We ran r²SCAN on zirconium solute at the Σ7 CSL symmetric tilt boundary (321)[-111] in fcc rhodium (substituting for Rh 2.4 Å from the boundary plane, one solute atom per 0.81 nm²) (remark: this method missed its lab check) and found that its solute segregation energy, referenced to a substitutional site in bulk Rh (negative values favour segregation) is -0.05 eV.